First-principles data

Pd + Pt system (two neutral atoms in free space), lowest state identified, atoms colliding head-on, vs. initial relative kinetic energy
functional: scalar-relativistic r²SCAN
remark: not checked against measurements
minimum interatomic separation R_min in a collision at 300 eV: 0.973 angstrom
minimum interatomic separation R_min in a collision at 1000 eV: 0.740 angstrom
minimum interatomic separation R_min in a collision at 3000 eV: 0.545 angstrom

bare Ru(0001), reaction [CHO2]* + HfCl4 → Cl* + [CHO2]HfCl3* at a full inhibitor layer of HCOOH (bound by HCOOH → CHO2* + ½ H2; 7.6 per nm²), 1.57 nm² cell, gas at 10 Pa
functional: transition-state theory on r²SCAN+rVV10
remark: not checked against measurements; from a constrained structure, not a true saddle; the top may be a constrained point on the way into the layer; with estimated vibrations
activation energy of the reaction from the adsorbed state, from the local Arrhenius slope at 250 °C: 0.80 eV
log10 of the pre-exponential factor for the reaction from the adsorbed state in s⁻¹ at 250 °C: 13.1
log k (base 10, k in s⁻¹) for the surface reaction from the adsorbed state at 250 °C: 5.4
common logarithm of the rate coefficient for the reverse process (per second) at 250 °C: 4.6
log10 of the gross forward rate per site in s⁻¹ at 250 °C, not corrected for the reverse reaction: 2.5

hydrogen interstitial defect in amorphous In-Ga-Zn oxide of metal composition In:Ga:Zn = 2:1:1, 171-atom supercell, sample 8
functional: r²SCAN + transition-state theory
remark: a learned potential made the glass; the activation energy is too high, to judge by measurements
E_a from an Arrhenius fit of the defect diffusivity over 100–400 °C, charge state +1: 1.48 eV
log10 D_0 (cm²/s), q = +1, 100–400 °C: -1.6

shorted FeCAP made of (111)-oriented Pca21 Hf0.5Zr0.5O2 and Ru(0001) electrodes, 6 cation planes thick, ordered alloy, at +2% biaxial strain, hcp Ru strained to fit the film, abrupt single-domain model, polarization counted from cubic fluorite, at the interface that the polarization points away from
functional: r²SCAN+rVV10
remark: not checked against measurements
interface distance d from the film's terminal cations to the electrode's first atomic layer: 2.82 angstrom
rumpling of the electrode's first atomic plane: 0.17 angstrom
areal Bader charge density of the nearer half of the electrode: 1.18 e/nm²
average atoms-in-molecules (AIM) charge q(O) of the film's outermost oxygen: -1.24 e
largest outward offset of the film's O from its terminal cation layer: 0.93 angstrom

amorphous Si3N4 film surface with NH2 and NH site densities of 4.3 and 4.3 nm⁻², respectively, reaction [C5H7O2]* + MoO2Cl2 → Cl* + [C5H7O2]MoO2Cl at a full inhibitor layer of acetylacetone (enol) (bound by Hacac + NH2* → C5H7O2* + NH3; 3.4 per nm²), less one molecule per cell,, at a gas pressure of 10 Pa, in a 1.16 nm² simulation cell
functional: transition-state theory on HSE06-D3(BJ)//r²SCAN+rVV10
remark: not checked against measurements; its edge-sharing tetrahedra may be unusually reactive; one patch of a glass that a learned potential made; the slab has a lower form; with estimated vibrations
log k (base 10, k in s⁻¹) for the surface reaction from the adsorbed state at 400 °C: -7.6

oxygen vacancy near the a-Al2O3/a-In3GaZn2O8 interface, a-In3GaZn2O8 side, 5.4 Å from interface 1, local coordination 3 In + 1 Zn
functional: HISS
remark: one site in one model; one charge is only metastable; the glass itself may hold the carrier; a nearby site is lower; a lower state of another sort isn't counted; a charge may be bound only by the small cell; a lower structure may be missing; the same calculation in HSE06 missed its lab check
(+2/+1) charge transition level above the a-In3GaZn2O8 VBM: 3.20 eV

SiH* → H* + Si* on O-precovered Mo(110) (10.7 O/nm²), A = 1.12 nm²
functional: harmonic transition-state theory on RPBE//rev-vdW-DF2
remark: the layer has a lower arrangement that the search missed; the barrier may be far too high, as the path may not begin at the reactant's lowest pose; the layer rearranges into a higher form than its reference, and a lower one may exist; the saddle is mainly another motion than the bond's breaking
log10(k_f/s⁻¹) at 200 °C: 6.7
log10(k_f/s⁻¹) at 300 °C: 7.8
log10(k_f/s⁻¹) at 400 °C: 8.6

Zr5Sb3S (space group P63/mcm), r2SCAN-relaxed structure
functional: r²SCAN with spin–orbit coupling + Boltzmann transport with a constant relaxation time
remark: the same calculation in r2SCAN missed its lab check on Hall coefficients for a constant mean free path; a component's sign depends on the scattering that is assumed; so anisotropic that a polycrystal's value can lie far from the mean
ordinary low-field Hall coefficient R_H for B ∥ a at 295 K (negative for electrons): 0.055 ×10⁻¹⁰ m³/C
ordinary weak-field Hall coefficient at 295 K with the field along the c axis (negative for electron-like carriers): 4.29 ×10⁻¹⁰ m³/C
direction-averaged ordinary low-field Hall coefficient R_H at 295 K (negative for electrons): 1.47 ×10⁻¹⁰ m³/C

pseudomorphic Ni on Pd(100), 3 monolayers
functional: r²SCAN+rVV10
remark: the program warned about an electronic state; the slab's magnetism may be an artefact
electronic work function (EWF): 4.65 eV
minimum first-layer–substrate Pd distance: 2.57 angstrom
mean Bader charge per first-layer atom: 0.15 e
absolute Hirshfeld spin moment per atom of the top layer: 0.84 μ_B
top-layer d-band centroid relative to the Fermi energy: -1.50 eV

alpha-alumina (space group R-3c), (F_O–H_i) defect complex, charge +1, spin 1/2, about C1 symmetry, nucleus: O with 4 Al at 1.86 to 1.98 Å and 1 H at 2.05 Å, 2.05 Å from the atom with the most spin
functional: HSE06
remark: this charge is never the stable one
PAW-sphere p spin population of the atom: 0.034 electrons

amorphous phase of In-Ga-Zn-O with 1:4:1 cation stoichiometry, O atom (bonded to 1 In and 2 Ga; 2.15 Å from the defect) at interstitial H (charge -1; as a hydroxyl; nearest metals Ga at 2.4 Å, Ga at 2.4 Å, Ga at 2.5 Å, In at 2.7 Å and In at 2.9 Å)
functional: LAK on r²SCAN geometries
remark: such values missed their lab check; a learned potential made the glass; metals trap two of the electrons, and in HSE06 such forms are almost never as stable as charge +1; includes a lasting rearrangement of the glass
C_Q (e²qQ/h) of ¹⁷O: 5.80 MHz

gaseous CoCp(C2H4)2
functional: PBE0-D3(BJ)
molecular dipole moment: 0.65 D
E(HOMO): -5.78 eV
computed frontier orbital energy gap: 5.23 eV
ZPE: 510.9 kJ mol⁻¹
standard molar entropy S°_m(298 K): 411 J/(mol K)
strongest IR band position (harmonic): 3143 1/cm

amorphous SiO2 with 4.1 OH per nm², reaction O-[C4H12NSi]* + Hf(MeCp)2Me(OMe) → O-Hf(MeCp)2(OMe)* + [C4H12NSi]Me (Hf(MeCp)2Me(OMe) = methoxo(methyl)bis(methylcyclopentadienyl)hafnium) at a full inhibitor layer of bis(dimethylamino)dimethylsilane (bound by SiMe2(NMe2)2 + H* → SiC4H12N* + C2H7N; 2.1 per nm²), 1.45 nm² cell
functional: rev-vdW-DF2//r²SCAN+rVV10
remark: not checked against measurements; one patch of a glass that a learned potential made; the slab has a lower form
reaction energy to the adsorbed products, relative to the separated reactants: 0.02 eV
ΔE_rxn (separated reactants → separated products): -0.17 eV

baddeleyite-type hafnium oxide, (V_Hf–H_i) defect complex, ground-state structure at each charge state q
functional: HSE06
remark: not checked against measurements
lowest eigenvalue of the elastic dipole tensor in charge state -1, with the Fermi level at the VBM (positive for lattice expansion): -5.0 eV
middle eigenvalue of the elastic dipole tensor, charge state -1, E_F at the valence band maximum (positive for lattice expansion): 0.3 eV
most positive principal value of the elastic dipole tensor for charge state -1, Fermi level pinned at the VBM (positive for an expansive defect): 8.1 eV

indium nitride (InN), Ga_In defect, Δμ_i = 0 for all elements, relative to the elemental phases
functional: rev-vdW-DF2 with HSE06 band edges
remark: an unsure finite-size correction; not checked against measurements
defect formation energy with E_F halfway between the VBM and CBM: -0.99 eV
favored charge state for the Fermi level at the gap center: 0.00 e

bare Cu(111), HfCl4 adsorbed on a full inhibitor layer of pyridine (bound by pyridine → C5H4N* + ½ H2; 4.7 per nm²), 1.48 nm² cell, gas at 10 Pa
functional: transition-state theory on r²SCAN+rVV10
remark: not checked against measurements; with estimated vibrations
log₁₀ of the equilibrium fractional surface coverage of the undissociated molecule at 250 °C, reactions excluded: -9.8

gas-phase dissociative electron attachment e⁻ + SiCpMe → SiMe + Cp⁻
functional: B2GP-PLYP-D3(BJ)//ωB97X-D3(BJ)
remark: not checked against measurements
minimum energy thermochemically required for the reaction at 0 K: 1.23 eV

single rhodium adatom on rhodium (111) with iridium on a quarter of the top-layer lattice sites
functional: PBEsol
remark: the added element's arrangement is assumed
adatom–Rh bond length (shortest) at the lowest-barrier diffusion transition state: 2.40 angstrom
z_TS − z_top(clean) for the lowest-barrier hop: 1.91 angstrom
net Bader charge at the saddle point of the lowest-energy hopping path: 0.05 e
absolute value of the Hirshfeld-projected spin moment on the adatom, easiest-hop TS: 0.00 μ_B

bare NiSi(010), in the setting Pnma, whose b is the shortest axis, C atom (bonded to H and 2 C, and to Ni of the surface) of intact adsorbed thiophene, coverage 0.89 per nm²
functional: RPBE ΔSCF on r²SCAN+rVV10 geometries
remark: not checked against measurements; the thin slab distorts; the surface is metastable, as it has a lower form
core-level C 1s binding-energy shift (relative to C bonded to H and 2 C in gaseous thiophene, after adding the adsorbate-free surface's work function): -1.21 eV

single indium adatom on a bare AlN(10-10) surface, without surface reaction
functional: HSE06+D3(BJ)//r²SCAN+rVV10
remark: the same calculation in r2SCAN+rVV10 missed its lab check; the program warned about an electronic state
adatom binding energy E_b, free-atom reference (positive = bound): 2.23 eV

ligand-exchange reaction [Cu(H2O)4]⁺ + C2H3N3 → [Cu(C2H3N3)(H2O)2]⁺ + 2 H2O in aqueous solution, ligand, in any protonation state: 1,2,4-triazole
functional: r²SCAN-D4/SMD//B3LYP-D4 with no outer waters
remark: the same calculation in ωB97M-V/SMD missed its lab check; the method's mean absolute error on like measurements is 8.8 log units
log₁₀ K_bind (25 °C): 6.8

shorted SrMoO3(001)/PbZr0.5Ti0.5O3(001)/SrMoO3(001) MFM stack (tetragonal P4mm ferroelectric, MoO2 electrode termination), 17 cation planes thick, ending in PbO, ordered alloy, cubic perovskite SrMoO3 strained to fit the film, abrupt single-domain model
functional: LDA on r²SCAN+rVV10 geometries
remark: not checked against measurements; sensitive to spin; carriers spilled into the film in r2SCAN+rVV10, so barriers and fields reflect a pinned band edge, not the interface
out-of-plane electric field in the film (negative when opposite to the polarization): -2.9 MV/cm

OH/H-terminated Si(100)-(2×1) (one of each per dimer, all OH on the same side of the dimer row), butanethiol adsorbed, supercell area of 1.18 nm²
functional: optB88-vdW//r²SCAN+rVV10
remark: not checked against measurements
adsorption energy of the intact molecule, negative when bound: -0.78 eV

a-InGaO (In:Ga = 3:1), O atom (bonded to 4 In; 2.92 Å from the defect) at an O vacancy holding two H (charge 0; as two H on metals; the missing O was bonded to 1 In and 2 Ga; nearest metals Ga at 1.8 Å, In at 2.2 Å, Ga at 2.5 Å, Ga at 2.9 Å and Ga at 3.5 Å)
functional: LAK on r²SCAN geometries
remark: such values missed their lab check; a learned potential made the glass; the sign means little, as η is near 1
C_Q (e²qQ/h) of ¹⁷O: 2.49 MHz

the aqueous cleavage of the Si-N bond of Si(OH)3-NHSi(OH)3 (a cluster model of silicon nitride) by H3PO4, 3 further explicit waters, etchant at 1 mol/L, associative path
functional: ωB97M-V/SMD//B3LYP-D4
remark: this method missed its lab check; the change with temperature is unreliable; ωB97M-V's Si-N barriers are far below those from measured etch rates
ΔG‡ at 80 °C (maximum rise in G from the reactants or any prior minimum): 48.4 kJ mol⁻¹
log10 of the per-bond transition state theory rate in s⁻¹ at 80 °C in 1 M etchant: 5.7
ΔG‡ at 160 °C (maximum rise in G from the reactants or any prior minimum): 69.2 kJ mol⁻¹
log10 of the per-bond transition state theory rate in s⁻¹ at 160 °C in 1 M etchant: 4.6

Ag (space group Fm-3m), Co migration by the vacancy mechanism, path: the lowest for long-range travel, on Ag's site, paired with a vacancy of Ag
functional: PBEsol
remark: a rival form or path lies close; this method missed its lab check
E_m(ΔV/V_0 = -1.5%, hydrostatic strain): 0.947 eV
E_m(ΔV/V_0 = +1.5%, hydrostatic strain): 0.866 eV
minimum hopping barrier among orientations at ε_biaxial = -2% in the (111) plane: 0.948 eV
minimum hopping barrier among orientations at ε_biaxial = +2% in the (111) plane: 0.843 eV
activation energy for migration in the most favorable orientation, uniaxially stressed along [100] to -1% strain: 0.884 eV
activation energy for migration in the most favorable orientation, uniaxially stressed along [100] to +1% strain: 0.851 eV

the reaction CH2CO* → CH2* + CO* on Ni(111)
functional: r²SCAN+rVV10//rev-vdW-DF2
remark: not checked against measurements
reaction energy relative to isolated adsorbed species, without coadsorbate interactions: -0.68 eV

nickel monoaluminide (NiAl) (space group Pm-3m), Nb substituting for Al at the (110) antiphase boundary, fault vector 1/2[1-11], slid laterally off the ideal configuration
functional: PBEsol on r²SCAN geometries
remark: not checked against measurements
segregation energy at the site closest to the fault plane (negative = bound): -0.250 eV

gaseous AlCl2(NEtMe), name: dichloro(ethylmethylamido)aluminium
functional: CCSD(T)//ωB97X-D3(BJ)
ionization energy without geometry relaxation: 8.89 eV

amorphous phase of In-Ga-Zn-O with 5:1:6 cation stoichiometry, O atom (of a hydroxyl; neighbours Zn at 2.05 Å (which has 4 O), In at 2.10 Å (6 O), In at 2.54 Å (6 O); H at 0.971 Å; 0.97 Å from the defect) at interstitial H (charge +1; as a hydroxyl; nearest metals Zn at 2.2 Å, Zn at 2.5 Å, In at 2.6 Å, In at 2.7 Å and Ga at 2.9 Å)
functional: LAK ΔSCF on r²SCAN geometries
remark: a learned potential made the glass; without the cell's charged background, about 0.2 eV higher per unit of positive charge
oxygen 1s core-level binding energy minus its mean value in the film without defects: 2.01 eV

dihafnium silicide (Hf2Si) (space group I4/mcm), V_HfV_Si
functional: PBEsol
remark: the same calculation in r2SCAN missed its lab check on diffusion in compounds
migration barrier along c: 0.83 eV
activation energy for diffusion along c (formation + migration), stoichiometric crystal at 300 °C: 6.87 eV

C3H8NO3 monocation in an aqueous medium, singlet, protonated at alcohol O, amine N and carboxyl O; ligand, in any protonation state: L-serinate
functional: B3LYP-D4/C-PCM with no outer waters
maximum harmonic vibrational wavenumber: 3797 1/cm